DFT results

Co$_{3}$Fe$_{2}$Ge [P$\bar{3}$m1]; GAM (remark: doubtful); density of states within about 0.4 eV of the Fermi level: 0.579 states/eV per atom; spin polarisation near the Fermi level: -49.83 %
corundum-type O$_{3}$V$_{2}$ [R$\bar{3}$c], $\mathrm{Mg_{V}}$, 6.25% Mg doping; PBEsol; density of states within about 0.4 eV of the Fermi level: 0.544 states/eV per atom; spin polarisation near the Fermi level: 30.48 %; net spin moment of the cell: 15.96 μB; largest spin moment on one atom: 0.977 μB
Hf$_{5}$Te$_{4}$ [I4/m], $\mathrm{Ru_{Hf}}$ (12-fold site), 1 out of 15; r²SCAN+SOC; density of states within about 0.4 eV of the Fermi level: 0.581 states/eV per atom
CuMoTi$_{2}$ [Fm$\bar{3}$m]; PBEsol; density of states within about 0.4 eV of the Fermi level: 0.808 states/eV per atom
Ca$_{6}$O$_{8}$Ru [Fm$\bar{3}$m], $\mathrm{Ir_{Ru}}$, 1 out of 4; vdW-DF-C09; density of states within about 0.4 eV of the Fermi level: 0.275 states/eV per atom; spin polarisation near the Fermi level: -68.46 %; net spin moment of the cell: 7 μB; largest spin moment on one atom: 1.548 μB
B$_{2}$CPt$_{2}$Y [I4/mmm], $\mathrm{N_{C}}$, 11.1% N doping; r²SCAN+SOC; density of states within about 0.4 eV of the Fermi level: 0.286 states/eV per atom
CoSiTa [Pnma], $\mathrm{Ge_{Si}}$, 1 out of 8; LDA; density of states within about 0.4 eV of the Fermi level: 0.483 states/eV per atom
rocksalt CdO, $\mathrm{Er_{Cd}}$, 1 out of 16; PBEsol; density of states within about 0.4 eV of the Fermi level: 0.205 states/eV per atom; spin polarisation near the Fermi level: -85.91 %; net spin moment of the cell: 2.797 μB; largest spin moment on one atom: 2.701 μB
RhTa$_{3}$ [Pm$\bar{3}$n]; MGGAC; density of states within about 0.4 eV of the Fermi level: 0.612 states/eV per atom
Ga$_{4}$Mn$_{2}$Sc [I4/mmm]; SCAN+rVV10; density of states within about 0.4 eV of the Fermi level: 0.512 states/eV per atom; spin polarisation near the Fermi level: -13.13 %; largest spin moment on one atom: 2.818 μB
AlS$_{9}$Ti$_{8}$ [R3m], distant pair; HSE06; density of states within about 0.4 eV of the Fermi level: 0.202 states/eV per atom
Au$_{4}$Ba$_{2}$GaZn$_{3}$ [P$\bar{4}$m2], neutral $\mathrm{V_{Zn}}$ (4-fold site), 30 atoms/cell; HSEsol; density of states within about 0.4 eV of the Fermi level: 0.415 states/eV per atom
Cu$_{4}$Nb$_{4}$Si$_{4}$Ta [I4/m]; r²SCAN+rVV10; density of states within about 0.4 eV of the Fermi level: 0.303 states/eV per atom
Ag$_{8}$CuIn$_{5}$ [P3m1]; HSE06; density of states within about 0.4 eV of the Fermi level: 0.253 states/eV per atom
AsO$_{4}$Pd [I4$_{1}$md]; r2SCAN; density of states within about 0.4 eV of the Fermi level: 0.326 states/eV per atom
TiV [P4/nmm], Zr substituting for Ti, 1 in 16; r²SCAN+SOC; density of states within about 0.4 eV of the Fermi level: 1.464 states/eV per atom
Si$_{3}$Zr$_{5}$ [Fmmm]; HSEsol; density of states within about 0.4 eV of the Fermi level: 0.677 states/eV per atom
Pt5Se8Te2 [P3m1], Cl substituting for Se (site 2 of 8), 1 in 32; r²SCAN+D3(BJ); density of states within about 0.4 eV of the Fermi level: 0.313 states/eV per atom
In4GaTe4Se [Imm2], neutral In-on-Te antisite (site 2 of 4), 30-atom cell; r2SCAN; density of states within about 0.4 eV of the Fermi level: 0.347 states/eV per atom
C$_{8}$MoNb$_{2}$Ta$_{5}$ [Pm]; PBEsol; density of states within about 0.4 eV of the Fermi level: 0.693 states/eV per atom; highest zone-centre vibration of the computed cell: 707.0 cm⁻¹; energy of mixing from Ta3NbC4 and NbMo3C4 in the Fmm2 structure: 2.423 meV/atom
Ge$_{4}$IrPt$_{3}$ [Pm], neutral $\mathrm{V_{Pt}}$ (site 1 of 3), 32 atoms/cell; HSE06; density of states within about 0.4 eV of the Fermi level: 0.198 states/eV per atom
As$_{4}$PSe$_{3}$Y$_{8}$ [R$\bar{3}$m], neutral $\mathrm{As_{i}}$, 32 atoms/cell; HSE12s; density of states within about 0.4 eV of the Fermi level: 0.230 states/eV per atom
CuSbTe [P2$_{1}$3]; r²SCAN+SOC; density of states within about 0.4 eV of the Fermi level: 0.503 states/eV per atom
GeNi$_{2}$Si$_{5}$Zr$_{6}$ [P1], distant pair; HSE06; density of states within about 0.4 eV of the Fermi level: 0.353 states/eV per atom